{"compound": "melt-quenched amorphous InGaZnO4 (quench rate 3 K/ps)", "system": "O atom (bonded to 1 In and 3 Zn; 3.34 Å from the defect) at an O vacancy holding one H (charge +1; as H on metal; the missing O was bonded to 2 Ga and 1 Zn; nearest metals Ga at 1.8 Å, Ga at 2.0 Å, Zn at 2.7 Å, Zn at 2.9 Å and Zn at 3.2 Å)", "method": "r2SCAN", "remark": "not checked against measurements; a learned potential made the glass; without the cell's charged background, about 0.2 eV higher per unit of positive charge; with the core hole its sign may differ", "initial-state contribution to the O 1s binding energy shift from the average over O atoms in the defect-free film [eV]": 0.32, "initial-state O 1s core-level binding energy shift relative to the same atom in the defect-free structure [eV]": -0.06}